formula & space group & case & theory & remark & γ_surf [J/m²] \\
\hline
Ba2AuP & No. 160 & (11-20) slab, 11.4 Å thick film & BEEF-vdW & doubtful: it includes the strain energy of another functional's geometry & 0.5 \\
CeAgPb & No. 186 & (10-10) slab, 8.4 Å thick film & DFT-r2SCAN & doubtful: it includes the strain energy of another functional's geometry & 1.1 \\